DFT results

crystal	space group	system	functional	remark	result
elementary step Hf(NH)Cl* → HfCl* + NH* on HfN(100) with mixed Hf/N termination	-	-	harmonic transition-state theory on RPBE//rev-vdW-DF2	-	log10 of the forward rate constant in s⁻¹ (200 °C) -15.3; log10 of the forward rate constant in s⁻¹ (300 °C) -10.4; log10 of the forward rate constant in s⁻¹ (400 °C) -7.0; log10 of the backward rate constant in s⁻¹ (300 °C, per site at unit coverages) 8.1
B substituting for Si at the Σ3 (112)[1-10] symmetric tilt grain boundary in diamond-cubic Si	-	substituting for Si 3.4 Å from the boundary plane, charge state -1, 1 solute per 1.45 nm²	r²SCAN	not checked against measurements; no finite-size charge correction; its zero is rough, as the thin grains aren't like the bulk	segregation energy from a substitutional site in bulk Si (negative if bound) -0.03 eV
diffusion of the interstitial O along the coincidence interface of tetragonal MoSi2(110) with β-Si3N4(0001)	-	3:1 coincidence cell, rotation angle 29.9°, Si₃N₄ strained by 3.1% and 2.8%	r²SCAN	this method missed its lab check; an idealized interface; some host atoms leave their sites in the lowest form	migration barrier (along [-111]) 1.45 eV; migration barrier (in the plane, perpendicular to [-111]) 1.45 eV; migration barrier in the easiest direction minus the bulk's 0.59 eV; migration barrier in the easiest direction minus the bulk's, plus the segregation energy -3.46 eV
Cu2O	Pn-3m	Cl on O's site next to interstitial H, charge -2, atom: Cl with 5 Cu at 2.24 to 2.67 Å and 1 O at 2.82 Å, part of the defect	HSE06 ΔSCF on r2SCAN geometries	such values missed their lab check, which had only other elements	core-level Cl 2p binding-energy shift (relative to Cl on O's site at charge +1) -4.93 eV
one monolayer of Sn₂SeTe in the SnS structure type, oriented with Sn,Se above and Sn,Te below	-	polar shift along the rectangular-cell diagonal, fully relaxed	r²SCAN	not checked against measurements	energy relative to the polar form 29.29 meV per 4-atom cell
amorphous ternary oxide containing gallium and zinc in a mole ratio of 2 to 1	-	Zn atom (neighbours O at 1.90, 2.01, 2.06 and 2.11 Å; nearest metal Ga at 2.73 Å; 2.24 Å from the defect) at an O vacancy (charge +1; the missing O was bonded to 2 Ga and 1 Zn; nearest metals Ga at 1.9 Å, Zn at 2.2 Å, Ga at 2.7 Å, Ga at 3.1 Å and Ga at 3.3 Å)	r²SCAN	not checked against measurements; a learned potential made the glass; the isotropic part lacks core polarization; this form is never the stable one in HSE06	isotropic ⁶⁷Zn hyperfine coupling 14.6 MHz; principal ⁶⁷Zn hyperfine value (smallest in size) 12.9 MHz; principal ⁶⁷Zn hyperfine value (middle in size) 14.4 MHz; principal ⁶⁷Zn hyperfine value (largest in size) 16.4 MHz
In₂O₃(111) (bixbyite, clean surface)	-	O atom (in HO2; bonded to H and O, and to In of the surface) of reacted H2O2 (split into HO2 (on In) and H (on O)), adsorbed at an areal density of 0.56/nm²	r2SCAN ΔSCF on r2SCAN+rVV10 geometries	not checked against measurements; other products may be lower	initial-state part of the O 1s shift (relative to O bonded to H and O in gaseous H2O2) 1.11 eV
clean Ta(110)	-	F atom (bonded to 3 Ta of the surface; one of 2 alike) of reacted XeF2 (split into Xe (with no bond to the surface) and 2 × F (on Ta)), adsorbed at an areal density of 0.81/nm²	r2SCAN ΔSCF on r2SCAN+rVV10 geometries	its lab check passed, but had no case like this; other products may be lower	core-level F 1s binding energy (from the Fermi level, calibrated to one measured line) 685.40 eV
Ge(111) whose top Ge atoms each carry one Cl, after 0.8 O per nm² have adsorbed	-	in-plane supercell area: 1.25 nm2	r2SCAN+rVV10	a rebuilt layer, which a real surface needn't reach	mean Bader charge (added O bonded to 2 Ge) -1.25 e; mean O-Ge bond length (added O bonded to 2 Ge) 1.757 Å
atomic nitrogen incorporated interstitially just below the (101̄1)-oriented Ru surface	-	1.5 nitrogen atoms per nm², in the most stable of the sites lying up to 2.15 Å under the surface	BEEF-vdW on rescaled rev-vdW-DF2 geometries	the same calculation in rev-vdW-DF2 missed its lab check on pure metals	absorption energy (N taken from gaseous NH3 minus 3/2 H2, negative if exothermic) 1.95 eV; energy relative to N on the surface 2.01 eV
GaAs(110), with one OH on each top Ga and one H on each top As	-	reaction O-H* + WF6 → O-WF5* + HF (first ligand exchange), 1.35 nm² cell	r2SCAN+rVV10	-	Bader charge of the reacting H atom at the transition state 0.70 e; Bader charge of the reacting W atom at the transition state 3.41 e; Bader charge of the reacting F atom at the transition state -0.69 e
amorphous multicomponent oxide with In, Ga and Zn cations in a mole ratio of 1:4:1	-	O atom (bonded to 2 Ga and 1 Zn at 1.81 to 2.07 Å), quenched sample no. 3, free of defects	r²SCAN	such values missed their lab check; a learned potential made the glass	quadrupole coupling C_Q of ¹⁷O 6.06 MHz; field-gradient asymmetry η 0.20
free-standing (001) slab of monoclinic (P21/c) Hf₀.₅Zr₀.₅O₂ with 6 cation layers	-	interleaved Hf and Zr planes, top and bottom surfaces each with 4 H₂O adsorbed per 27 Å² cell	r2SCAN+rVV10	not checked against measurements; some molecules are loosely bound and turn easily; sensitive to the arrangement of H	change from the bulk in the spacing between cation layers 2 and 3 (counted from the face with the higher vacuum level) 0.0 %; change from the bulk in the spacing between cation layers 3 and 4 (counted from the face with the higher vacuum level) 0.1 %; change from the bulk in the spacing between cation layers 4 and 5 (counted from the face with the higher vacuum level) 0.0 %; change from the bulk in the spacing between cation layers 5 and 6 (counted from the face with the higher vacuum level) 0.7 %
In on Nb's site in amorphous NbN	-	mean over sites	RPBE on r2SCAN geometries	not checked against measurements; a learned potential made the glass; some hops end in hardly any well; sites were chosen for an easy hop of the host's atom	barrier to hop into a neighbouring Nb vacancy 0.58 eV
SiBr2Cl adsorbed on Si-terminated HfSi(210) (axes b < c < a)	-	-	r2SCAN+rVV10//rev-vdW-DF2	the same calculation in rev-vdW-DF2 missed its lab check; some starts fell apart, so it may be short-lived	formation energy (against HCl(g), SiH4(g), HBr(g) and H2(g)) -4.51 eV
the reaction SiH2Cl2* → SiH2Cl* + Cl* on Si-terminated NbSi2(10-12) precovered with 16.9 Nb per nm²	-	1.53 nm² cell	rev-vdW-DF2	this method missed its lab check on clean surfaces' barriers; the surface itself rearranges; an adsorbed state may be short-lived; it may split as it lands; the layer has a lower arrangement that the search missed; the layer is metastable; further bonds break past the saddle	activation barrier from the adsorbed reactant 0.01 eV
amorphous ternary oxide containing indium and gallium in a mole ratio of 2 to 1	-	H atom (neighbours In at 1.88 Å (which has 4 O), In at 2.21 Å (5 O); nearest O at 2.50 and 2.65 Å) at an O vacancy holding two H (charge 0; as two H on metals; the missing O was bonded to 4 In; nearest metals In at 2.2 Å, In at 2.2 Å, In at 2.3 Å, In at 2.4 Å and Ga at 3.7 Å)	LAK on r2SCAN geometries	such values missed their lab check, which had only other elements; a learned potential made the glass	quadrupole coupling C_Q of ²H 0.036 MHz; field-gradient asymmetry η 0.44
clean Mo(110)	-	C atom (bonded to 2 H and 2 C) of intact adsorbed (2,4-dimethylpentadienyl)(ethylcyclopentadienyl)ruthenium, adsorbed at an areal density of 0.89/nm²	r2SCAN+rVV10	partly dissociated, with a bond stretched by over 18%	height above the adsorbate-free surface's top heavy atom 3.4 Å
α-quartz SiO₂(101̄0) with 7.6 × 10¹⁴ vicinal silanols cm⁻²	-	etch step (*O)3SiF + HF(g) + NH3(g) → (*O)2SiF2 + *OH + NH3(g) (HF breaking the Si-O back bond, with NH3 as the proton's relay), lateral cell size: 1.31 nm²	r2SCAN+rVV10	the reference surface relaxed to a lower form	calculated gap of the thin slab with its surface states (before the step) 6.22 eV; calculated gap of the thin slab with its surface states (after the step, with any gaseous product gone) 6.13 eV
bare beta-Ga₂O₃(010)	-	reaction Ga(dmae)3* + 3 H* (on O) → Ga vacancy holding 3 H + Ga(dmae)3(g) (dmae = 2-dimethylaminoethoxide) at a top Ga atom (originally bonded to 3 O), in-plane supercell area: 1.37 nm2	ωB97M-V//r2SCAN+rVV10	not checked against measurements; a state may be metastable; crowded by its periodic images; the surface is metastable, as it has a lower form	desorption energy of the etch product 5.51 eV
free-standing HfO₂ slab (parent phase: cubic Fm-3m, orientation: (111), cation layers: 5)	-	2 F in place of one O, substitution density 2 per 44 Å² on each surface	r2SCAN+rVV10	not checked against measurements; the film left that phase as it relaxed, and what it became depends on the search	mean bond length of F bound to 1 cation (at the surface) 1.89 Å; mean Bader charge of F bound to 1 cation (at the surface) -0.66 e; mean bond length of F bound to 2 cations (at the surface) 2.13 Å; mean Bader charge of F bound to 2 cations (at the surface) -0.75 e; mean bond length of O bound to 3 cations (at the surface) 2.09 Å; mean Bader charge of O bound to 3 cations (at the surface) -1.30 e
gas-phase abstraction Rh(EtCp)(chd) + OH → Rh(cyclo[C(CH2CH2)CHCHCHCH])(chd) + H2O	-	chd: 1,3-cyclohexadiene	ωB97X-D3(BJ)	-	Hirshfeld charge on the Rh in the first product 0.33 e; O-H distance (new bond in the second product) 0.96 Å; O-H Mayer bond order (new bond in the second product) 1.00; Hirshfeld charge on the O in the second product -0.33 e
Co (cobalt metal)	P6₃/mmc, no. 194	interstitial S (Sᵢ), FM state, most stable position, S 7-fold coordinated to Co	RPBE	-	shortest S-Co distance 2.00 Å; distance of S from the nearest ideal Co site 1.50 Å
the reaction cyclo[C(CH3)CH(O)CHCCH]* + O* → cyclo[C(CH3)CCCHCH(O)]* + OH* on Ir(100)	-	-	RPBE//rev-vdW-DF2	-	activation barrier from the separately adsorbed reactants 1.47 eV
gaseous Sc(NH2NH)Cp2	-	-	ωB97X-D3(BJ)	-	dipole moment 2.41 D
Hf₂Si₂O₅N₂ with an amorphous structure	-	reaction Si-N + HCl → Si-Cl + H-N of one molecule with one Si-N bond, at one Si–N bond (1.7 Å) chosen for its low-lying transition state, where the attacked Si has 3 O and 1 N neighbors and the leaving N has 2 Si and 2 Hf, at 88°, 121° and 142° to the bond	transition-state theory on r2SCAN+rVV10	not checked against measurements; a learned potential made the glass; may be several orders of magnitude too high; the search is unsure in glasses with a metal; the highest of 2 saddles; the attacked bond doesn't fully break; no tunnelling or back reaction	log10 of the rate per bond in s⁻¹ (in equilibrium with the gas at 1 bar, 25 °C) -7.7
zincblende GeSi	-	interstitial Au (Auᵢ), modeled as ordered, charge state q = +1, no phonon scattering by electrons or holes	PBEsol (partly with r2SCAN force constants) + T-matrix and Boltzmann transport	the same calculation in r2SCAN missed its lab check on dopants that give free carriers; may not be converged in the phonon mesh; the real, disordered material conducts heat much less well; rough, as an atom is too loosely held to be harmonic	lattice thermal conductivity at 300 K (1e17 defects/cm³) 106 W/(m K); lattice thermal conductivity at 300 K (1e18 defects/cm³) 93.0 W/(m K); lattice thermal conductivity at 300 K (1e19 defects/cm³) 61.5 W/(m K); lattice thermal conductivity at 300 K (1e20 defects/cm³) 24.0 W/(m K)
O diffusion along the coincidence interface of Mo(110) with Ti-terminated TiN(111)	-	14:13 coincidence cell, rotation angle 0.8°, TiN strained by 0.2% and -2.7%	RPBE	the same calculation in r2SCAN missed its lab check; an idealized interface; the path in the bulk is nearly flat, and its top is unsure	activation energy in the easiest direction minus the bulk's 1.45 eV
[Hg(C₃H₃O₄)(H₂O)₄]+ (solvent: water)	-	distorted trigonal bipyramidal, singlet, ligand bound by 1 carboxyl O, protonated at carboxyl O; ligand, in any protonation state: malonate	ωB97M-V/SMD//B3LYP-D4 with no outer waters	-	Wiberg bond order from Hg to the ligand's carboxyl O 0.27; lowest Wiberg bond order from Hg to water 0.08; highest Wiberg bond order from Hg to water 0.13
amorphous ternary oxide containing indium and gallium in a mole ratio of 3 to 1	-	Ga atom (bonded to 4 O at 1.82 to 1.89 Å), quenched sample no. 7, free of defects	HSE06 on r2SCAN geometries	such values missed their lab check; a learned potential made the glass; the sign means little, as η is near 1	quadrupole coupling C_Q of ⁷¹Ga -13.2 MHz
gaseous PtOCl2(CO)2	-	-	ωB97M-V//ωB97X-D3(BJ)	a species has a lower, rearranged form	ground-state spin multiplicity 3
sapphire (aluminum(III) oxide)	-	Hf on the Al site adjacent to a missing Al atom (Hf_Al–v_Al), charge -1, spin 1/2, about C1 symmetry, nucleus: Hf with 6 O at 1.89 to 2.23 Å, part of the defect, 7.06 Å from the atom with the most spin	HSE06	the isotropic part lacks core polarization	principal ¹⁷⁷Hf hyperfine value (smallest in size) -0.03 MHz; principal ¹⁷⁷Hf hyperfine value (middle in size) -0.10 MHz; principal ¹⁷⁷Hf hyperfine value (largest in size) -0.12 MHz